Simulation summary

When rhombohedral Mn3CdSe2Te2 in No. 160 (at the lattice parameters of CdZn3Se2Te2) is calculated with r²SCAN, the net magnetization is 1.9 μB per atom. When tetragonal Pd7VGe2 in No. 139 is calculated with MS-B86bl, the net magnetization is 0.1 μB per atom.